Simulation summary

## RbCrC2O6 (space group R-3), neutral C vacancy, 40-atom cell
DFT (LDA) results
calculated largest gap near EF: 0.799 eV
calculated energy separation between the highest filled and lowest empty states: 0.000 eV

## scheelite-type CaMoO4 (space group I41/a), (001) surface, 8.5 Å film
DFT-PBEsol results
E_vac − E_VBM: 7.4 eV